Simulation summary

polar orthorhombic (Pca21) Hf0.5Zr0.5O2 with Mg on 3.12% of the cation sites and compensating vacancies on 1.56% of the O sites, (111) film at -1% biaxial strain, one quasi-random Zr16Hf15MgO63 cell, uniform polarization reversal through the tetragonal structure by r2SCAN+rVV10 → volume per cation site (at the transition state) 33.19 Å³, calculated band gap (at the transition state) 4.43 eV